formula	space group	case	theory	remark	result
an antiparallel bilayer of CdI2-type ZnBr2 on ZrS2 in AbC CbA stacking	-	sites lettered from the bottom, anions in capitals, strained to a common lattice	HSE06-D3(BJ) on r2SCAN+rVV10 geometries	not checked against measurements	electrostatic potential of the top vacuum region relative to the bottom one 64.6 mV
amorphous In-Ga oxide (In:Ga = 3:1)	-	Ga atom (bonded to 5 O; 3.98 Å from the defect) at interstitial H (charge +1; as a hydroxyl; nearest metals In at 2.6 Å, In at 2.6 Å, In at 2.6 Å, In at 2.8 Å and In at 3.2 Å)	r2SCAN	not checked against measurements; a learned potential made the glass; includes a lasting rearrangement of the glass; without the cell's charged background, about 0.2 eV higher per unit of positive charge; with the core hole its sign may differ	initial-state Ga 1s core-level binding energy shift relative to the Ga average in the defect-free film 0.24 eV; Ga 1s binding energy shift in the initial-state approximation, relative to the same atom without the defect 0.07 eV
hydroxylated hexagonal La2O3(0001), with 10.0 OH per nm²	-	surface O atom (bonded to 5 La; 3.3 Å below the adsorbate-free surface's top heavy atom) beside reacted F2 (split into 2 × F (on La)), coverage 0.83 per nm²	HSE06 ΔSCF on r2SCAN+rVV10 geometries	its lab check passed, but had no case like this; one of several forms of this termination; the surface is metastable, as it has a lower form; the substrate's O line converged slowly; other products may be lower; a little less sure, as it converged slowly	E_B(O 1s) − E_B(substrate O 1s) -0.25 eV
tantalum heminitride	P-3m1, #164	isolated [2-1-10] wire in vacuum, 1.08 nm in diameter,, periodic Ta14N7 cell of 21 atoms, current parallel to the wire, at 300 K	RPBE on rescaled r2SCAN geometries	not checked against measurements	ballistic conductance at -0.2 eV relative to the Fermi level 5.96 G₀; ballistic conductance at -0.1 eV relative to the Fermi level 4.76 G₀; ballistic conductance at +0.1 eV relative to the Fermi level 4.62 G₀; ballistic conductance at +0.2 eV relative to the Fermi level 4.45 G₀
bare GaP (110) surface	-	reaction H2O(g) → OH* + H* (dissociative adsorption; OH goes to the Ga atom and H to the P atom) at two bonded surface atoms (bare Ga and bare P), periodic cell with a 1.25 nm² cross section	RPBE//r2SCAN+rVV10	r2SCAN+rVV10 missed its lab check on barriers	E(TS) − E(adsorbed reactants) 1.47 eV; E(TS) − E(separated reactants) 0.94 eV; reverse activation energy 1.23 eV
outward F diffusion at Ti5Si3(0001) (Si/Ti termination)	-	F coverage 10.4 atoms/nm² (5 per cell), most weakly bound atom moving from its most stable subsurface site (depth ≤ 2.15 Å) to its most stable surface site, the rest staying adsorbed	r2SCAN+rVV10 + harmonic transition-state theory on rescaled rev-vdW-DF2 geometries and vibrations	not checked against measurements; the slab may have a lower magnetic state	log10 k (k in s⁻¹) at 200 °C -14.6; log10 k (k in s⁻¹) at 300 °C -9.8; log10 k (k in s⁻¹) at 400 °C -6.5
luzonite Ga0.75Al0.25As	-	substitutional Pd on the Ga site, ordered alloy	r2SCAN	-	minimum Pd–As interatomic distance in charge state +1 2.45 Å; Pd displacement from the ideal lattice site, charge state +1 0.01 Å; minimum Pd–As interatomic distance in charge state -2 2.43 Å; Pd displacement from the ideal lattice site, charge state -2 0.07 Å
one Cl atom replacing one O atom in a-In2O3	-	averaged over sites	HSE06 + transition-state theory with r2SCAN prefactors	a learned potential made the glass; not checked against measurements; a lower hop is often missed; one hop doesn't show how mobile it is	log10 of the Cl hopping rate in s⁻¹ over the lowest barrier, charge state +1, at 100 °C -1.4; log10 of the Cl hopping rate in s⁻¹ over the lowest barrier, charge state +1, at 250 °C 2.9; log10 of the Cl hopping rate in s⁻¹ over the lowest barrier, charge state +1, at 400 °C 5.2
a-SiO2 (4.1 OH/nm²)	-	reaction O-H* + O-BH2* → (O)2BH* + H2 (later ligand exchange; following O-H* + BH3 → O-BH2* + H2; the grafted B is bonded to one O and one OH of the surface), periodic cell with a 1.45 nm² cross section	r2SCAN+rVV10	not checked against measurements; one patch of a glass that a learned potential made	reaction energy to the separated products -0.89 eV; reaction energy to the adsorbed products, before desorption -0.96 eV; desorption energy of the gaseous byproduct 0.08 eV
α-aluminum(III) oxide	R-3c, #167	vacancy-Hf pair (V_Al–Hf_Al), charge -1, spin 1/2, about C1 symmetry, nucleus: O with 3 Al at 1.87 to 1.99 Å, with the most spin	r2SCAN on HSE06 geometries	-	eQV_zz/h at the ¹⁷O nucleus -11.1 MHz; spin density integrated over the atom's Voronoi cell 0.706 electrons
bare Co(0001) surface	-	surface Co atom (bonded to 9 Co, and to S of the adsorbate; 0.1 Å above the adsorbate-free surface's top heavy atom; one of 3 alike) beside reacted SOCl2 (split into S (on Co), O (on Co) and 2 × Cl (on Co)), surface coverage 1.19 nm⁻²	r2SCAN ΔSCF on r2SCAN+rVV10 geometries	its calibration, in a metal, may not carry over; other products may be lower; about the mean of a spin-split line	BE(Co 2p3/2) relative to the Fermi edge with single-line experimental calibration 778.29 eV
wurtzite AlN	P63mc	Tc on Al's site, net spin 1 μB at charge +1 and 0 μB at charge 0	HSE06	-	offset ΔQ of the potential energy curve minima for charge states +1 and 0 1.38 amu^½ Å; largest atomic displacement between the +1 and 0 charge states 0.11 Å
Ir(111), with a quarter layer of O in fcc hollows (2×2)	-	surface Ir atom (bonded to O and 9 Ir, and to O of the adsorbate; 1.1 Å below the adsorbate-free surface's top heavy atom; one of 2 alike) beside intact adsorbed HCHO, coverage 0.98 per nm²	r2SCAN+rVV10	at best metastable, as a reacted form is lower	d_Ir-O 2.04 Å; shortest Ir-Ir bond distance 2.58 Å; maximum Ir–Ir bond length 2.91 Å; d(Ir–O_ads) 2.14 Å
step MoBr4* + Si* → MoBr3* + SiBr* on Mo5Si3(110) with Si termination	-	-	RPBE//rev-vdW-DF2	this method puts whole depositions too far uphill	reaction energy relative to isolated adsorbed species, without coadsorbate interactions -1.86 eV
Al(Me-amd)I2 adsorbed on Al/Cu-terminated η2-CuAl(001) (axes b < c < a)	-	Me-amd: N,N'-dimethylacetamidinate	optB88-vdW//rev-vdW-DF2	the same calculation in rev-vdW-DF2 missed its lab check on binding energies	adsorption Gibbs free energy ΔG_ads(T, p) at T = 200 °C and p = 10 Pa, harmonic approximation -1.19 eV; adsorption Gibbs free energy ΔG_ads(T, p) at T = 300 °C and p = 10 Pa, harmonic approximation -0.83 eV; adsorption Gibbs free energy ΔG_ads(T, p) at T = 400 °C and p = 10 Pa, harmonic approximation -0.47 eV
MgCp2 adsorbed on Si(111), with one Cl on each top Si atom	-	coverage 0.87 per nm², intact	rev-vdW-DF2//r2SCAN+rVV10	not checked against measurements	adsorption energy, defined as E(adsorbate/surface) − E(surface) − E(free adsorbate) -0.37 eV
moly disilicide	I4/mmm, #139	interstitial O diffusion, at the highest-energy saddle point for 3D diffusion, O coordinated by 2 Si	r2SCAN	rough, from a coarse k-mesh	defect relaxation volume 9.6 Å3
wurtzite GaN	P63mc	B on Ga's site next to Sc on Ga's site, charge +1, spin 1/2, about Cs symmetry, nucleus: N with 4 Ga at 1.93 to 1.96 Å, 2.98 Å from the atom with the most spin, mean of 2 alike	r2SCAN on HSE06 geometries	in a test radical the isotropic part was over 25% off the all-electron value	¹⁴N isotropic hyperfine coupling constant 4.83 MHz; ¹⁴N anisotropic hyperfine constant b (A∥ = a + 2b) 3.00 MHz
beta-trisilicon tetranitride	-	Hf-C pair (Hf_Si–C_Si), total magnetic moment 1 μB for q = +1 and 0 μB for q = 0, metastable configuration at q = +1	HISS + one-dimensional multiphonon theory with HSE06 coupling	near or past the s-wave limit, so it only shows fast capture; such values missed their lab check badly, and real capture can be far faster	hole capture cross section by direct multiphonon emission at 300 K for the defect in charge state 0 2.3e-14 cm²
Ta(NtBu)(NEt2)3 adsorbed on chlorinated monoclinic HfO2(-111), with 2.3 terminal Cl and 6.9 bridging Cl per nm²	-	intact molecule, surface coverage 0.57 nm^-2	r2SCAN+rVV10	-	adsorbate net charge from Bader analysis 0.02 e; ΔE_vac on adsorption -0.21 eV
an N dangling bond (backed by two Si) with added H near the interface of SiO2 on Si3N4 (model 2)	-	1.6 Å into the amorphous Si3N4 from interface 2	r2SCAN	one site in one model; a lower structure may be missing; not checked against measurements	E_reaction (passivation, H2 reservoir) at E_F = E_midgap of amorphous Si3N4, negative for exothermic -1.24 eV
NH2 on Ru(0001) with 3.1 Me-amd nm⁻² preadsorbed	-	1.59 nm² cell, Me-amd: N,N'-dimethylacetamidinate	rev-vdW-DF2	this method missed its lab check on clean surfaces	formation energy (reference species: NH3(g), H2(g)) -0.41 eV
cubic yttrium sesquioxide	Ia-3, #206	vacancy-Zr pair (V_Y–Zr_Y), most favourable atomic arrangement for each defect charge	r2SCAN	not checked against measurements	lowest principal value of the elastic dipole tensor for q = -2, E_F = E_VBM (positive = expansive) -2.3 eV; intermediate principal value of the force dipole tensor (elastic dipole, positive for dilation of the crystal) in the -2 charge state, E_F at the valence band top 1.1 eV; most positive principal value of the elastic dipole tensor for charge state -2, Fermi level pinned at the VBM (positive for an expansive defect) 9.7 eV
reaction [Fe(C2H4NO2)(H2O)4]⁺ + C2H4NO2⁻ ⇌ [Fe(C2H4NO2)2(H2O)2] + 2 H2O in aqueous solution	-	ligand, in any protonation state: glycinate	LC-ωPBE-D3(BJ)/SMD//B3LYP-D4 with no outer waters	the same calculation in ωB97M-V/SMD missed its lab check; the method's mean absolute error on like measurements is 10.4 log units	decadic logarithm of the complexation constant at 25 °C 10.9